First-principles data

compound, symmetry, case, functional, remark, result
gas-phase reaction MoCl3(OiPr)2 → MoCl3(OiPr) + OiPr, -, -, PBE0-D3(BJ), not checked against measurements, bond dissociation energy at 298 K (as an enthalpy) 256.9 kJ mol⁻¹; ΔS_rxn at 298 K and 1 bar 206 J/(mol K)
aqueous cleavage of the Ti-N bond of Ti(NH2)3-NHTi(NH2)3 (a cluster model of a nitrogen-rich nitride of Ti) by HF with H3O⁺, -, "extra explicit H2O: 3, etchant: 1 mol/L, preassociated, pathway: metal binds incoming ligand first", ωB97M-V/SMD//B3LYP-D4, "this method missed its lab check; the vibrations don't confirm a saddle; includes the metal's uptake of water; the metal may hold too few waters; forms with a further bridge, which can be much lower, were left out", electronic energy of TS3 (Ti-N bond cleavage) relative to the separated reactants -564.6 kJ mol⁻¹
reaction SnH2F2(g) + e⁻ → SnH2F⁺(g) + F(g) + 2e⁻, -, -, PBE0-D3(BJ)//ωB97X-D3(BJ), not checked against measurements, thermodynamic energy threshold E_thr at 0 K 12.98 eV
CNC(CH3)NCHO* dissociation to CHNC(CH3)NC* + O* at the (111) surface of iridium, -, -, harmonic transition-state theory on RPBE//rev-vdW-DF2, -, "log₁₀ of the forward rate constant k_f (s⁻¹) at 200 °C 0.0; log₁₀ of the forward rate constant k_f (s⁻¹) at 300 °C 2.2; log₁₀ of the forward rate constant k_f (s⁻¹) at 400 °C 3.8; log10 k_b (s⁻¹ per site, unit coverages) at 300 °C 4.4"
Pb2ZrTiO6, R3m, interstitial As, DD-RSH-CAM, a lower state may be missing; an unsure finite-size correction; this method missed its lab check, (+5/+3) level relative to the valence band maximum 2.28 eV; (+5/+3) level's depth below the conduction band minimum 2.11 eV
aqueous half-reaction [V(OH)(H2O)5]²⁺ + e⁻ ⇌ [V(OH)(H2O)5]⁺, -, -, ωB97M-V/C-PCM//B3LYP-D4 with no outer waters and a literature proton hydration energy, the same calculation in ωB97M-V/SMD missed its lab check, standard reduction potential vs. SHE -0.09 V
gaseous Ir(O)H2⁺, -, "triplet, cation of: dihydridooxoiridium", B2GP-PLYP-D3(BJ)//ωB97X-D3(BJ), "the singlet is spin-contaminated, so the true gap is probably about twice this", E(singlet) − E(triplet) 0.26 eV
intermediate 1 for Si-N cleavage of Si(NH2)3-NHSiH3 (Si3N4 cluster model) by H3PO4 in aqueous solution, -, "3 further explicit waters, etchant at 1 mol/L, associative path; at this point: adduct", B3LYP-D4/C-PCM, -, Si-N bond distance (bond to the leaving group) 1.743 Å; length of the new Si-O bond 1.801 Å; ∠(new ligand–central atom–leaving group) 89 °
"SiO2(101) (α-cristobalite, single SiOH: 4.9 nm⁻²)", -, "surface Si atom (bonded to 3 O, and to S of the adsorbate; 1.8 Å below the adsorbate-free surface's top heavy atom) beside the adsorbed product of the step OH* + EtSH → SEt* + H2O, surface coverage 0.61 nm⁻²", HSE06 ΔSCF on r2SCAN+rVV10 geometries, "its lab check passed, but had no case like this; the product may have lower forms", Si 2p3/2 XPS binding energy referred to the vacuum level of the surface before adsorption and calibrated to a single measured peak 108.41 eV; Si 2p3/2 core-level shift with respect to the substrate line -0.28 eV
SiBr adsorbed on the Mo(321) surface, -, -, rev-vdW-DF2, this method missed its lab check, "formation energy relative to SiH4(g), HBr(g) and H2(g) -2.18 eV"
B-Nb2O5, -, Ti at an interstitial site (Ti_i), r2SCAN with HSE06 band edges + a polaron self-interaction correction, a lower state may be missing; such peaks were too low in GaN, emission maximum assuming radiative hole capture by a center of charge +3 2.11 eV
SiO2 layer on Si(001), -, "Si dangling bond (backed by three Si, a model of the Pb1 centre) with added S near the interface, 0.7 angstroms inside the silicon from interface 2", HSE06, one site in one model; a lower structure may be missing; the passivant also bonds to other atoms; this method missed its lab check, "ε(+1/0) − E_VBM, Si 0.11 eV; ε(0/-1) − E_VBM, Si 0.62 eV"